crystal, symmetry, system, theory, remark, result, experiment
Zr2Se3, C2/m, -, r2SCAN, -, net spin moment 0.00 Bohr magnetons per atom, -
titanium monofluoride, R-3m, -, r2SCAN+rVV10, -, net spin moment 0.00 Bohr magnetons per atom, -
Fe-Ni-Al compound Fe2Ni5Al, P4/mmm, -, PBEsol, -, "anisotropy field μ₀H_A from self-consistent PBEsol calculations -1.40 T; magnetic hardness parameter κ (self-consistent PBEsol) 0.00; (BH)_max upper bound (PBEsol, self-consistent) 0 kJ/m³; magnetization μ_0M (PBEsol) 0.92 T", -
Zn3Te2S, Cc, -, r2SCAN+rVV10, -, average volume per atom 24.9 Å³ per atom, -
Y-Ni-Ga compound YNi2Ga, Pmma, -, r2SCAN, -, net spin moment 0.00 Bohr magnetons per atom, -
hafnium tantalum silicide (HfTa3Si2), Fmm2, -, r2SCAN, -, shear elastic modulus 130 GPa; Young modulus 322 GPa, -
FeSi-type TcSi, -, -, r2SCAN, -, ΔE_f -0.52 eV per atom, -
InPS4, I-4, (301) facet, r2SCAN, -, specific surface energy 0.38 J m-2, -
wurtzite lithium chloride, -, -, HSE06, -, calculated minimum direct band gap 7.35 eV, "LiCl (rock-salt, Fm-3m): band gap = 9.5 eV (approximate)"
Na2BeSe2, Ibam, -, AFQMC on cohesion (with the RPA's size correction), -, E_coh (AFQMC) 3.37 eV per atom; correlation share of E_coh 31 %, -
silver beryllium tin telluride (Ag2BeSnTe4), I-4, -, "HSE06, with r2SCAN's spin-orbit correction", -, calculated energy gap of the cell's light-absorbing material 0.93 eV, -
CsBaPO4, P21/m, -, diffusion Monte Carlo on cohesion (with LDA's fixed nodes), -, DMC cohesive energy 5.30 eV per atom, -
Rh-Cr-Sn compound Rh2CrSn, I4/mmm, -, OFR2, -, calculated density 10.54 g/cm³; density of states at the Fermi level 0.42 per eV per atom, -
CrVSe2Cl2, Pmm2, -, r2SCAN+rVV10, the magnetic order is undecided, net spin moment 0.83 Bohr magnetons per atom, -
Hf-Ti compound HfTi3, P63/mmc, -, r2SCAN, -, shear elastic modulus 53 GPa; Young modulus 138 GPa, -
Y2TeS, R3m, -, r2SCAN, -, net spin moment 0.00 Bohr magnetons per atom, -
Y3ScO6, Ia-3, -, r2SCAN, -, average volume per atom 14.2 Å³ per atom, -
cadmoselite (cadmium selenide), -, -, HSE06+D3, -, ΔE_f -0.69 eV per atom, "formation enthalpy = -147.7 kJ/mol (α, 298.15 K, second-law evaluation, Knudsen effusion vapour pressure)"
Ag2HgTeBr2, Cmc21, -, r2SCAN+rVV10, -, ΔE_f -0.34 eV per atom, -
Pt-In compound Pt3In4, R-3m, (10-11) facet, r2SCAN, -, workfunction 4.14 eV, -
actinium tantalum oxide (AcTaO4), Cmc21, -, r2SCAN, -, average volume per atom 14.2 Å³ per atom, -
Mn-In compound MnIn4, Im-3m, (211) facet, r2SCAN, -, workfunction 4.07 eV, -
Li2O, Fm-3m, -, r2SCAN, -, shear elastic modulus 76 GPa; Young modulus 177 GPa, Young's modulus = 140 GPa (ceramic)
Heusler Co2TiSn, -, -, r2SCAN, -, bulk modulus K 172 GPa, -